At the r²SCAN level, a Ga atom (bonded to 5 O; 3.96 Å from the defect) at interstitial H (charge +1; as a hydroxyl; nearest metals In at 2.5 Å, Ga at 2.6 Å, Ga at 2.7 Å, Zn at 2.7 Å and In at 3.0 Å) in amorphous InGaZnO4 (remark: not checked against measurements; a learned potential made the glass; without the cell's charged background, about 0.2 eV higher per unit of positive charge; with the core hole its sign may differ) shows an initial-state gallium 1s core-electron binding energy minus its mean value in the film without defects of 0.44 eV and an initial-state Ga 1s core-level binding energy shift relative to the same atom in the defect-free structure of 0.03 eV.